Computed values

r2SCAN ΔSCF on r2SCAN+rVV10 geometries run on amorphous SiO2 with 4.1 OH groups/nm², C atom (in C5H9N2, which has no bond to the surface; bonded to H and 2 N) of reacted 1,3-dimethylimidazol-2-ylidene (turned into C5H9N2 (with H from the slab, with no bond to the surface)), adsorbate coverage of 0.69 per nm² (remark: its lab check passed, but had no case like this; one small patch, and a learned potential made the glass; the surface is metastable, as it has a lower form; other products may be lower) finished: EB(C 1s) (adsorbate-free surface E_vac = 0, calibrated to one experimental line) = 293.04 eV